First-principles data

* W₄Se₇S (R3m), atomically thin sheet, layer number N = 1: r²SCAN+D3(BJ) (remark: doubtful) electron affinity (EA) 3.59 eV
* SiSn (P63mc), (10-10) surface, 11.1 Å film, hydrogen-capped: DFT (PBE) electron affinity (EA) 3.66 eV
* zinc-blende GaAs (F-43m), (110) surface, 4.0 Å film: HSE06@PBE electron affinity (EA) 3.42 eV; vs expt.: electron affinity 4.07 eV (single crystal, (110) face, photoelectric threshold minus gap)
* AlCl₃ (aluminum trichloride), neutral vacancy on the Cl sublattice in a sheet, 32 atoms per supercell: HSE06@PBE electron affinity (EA) 3.34 eV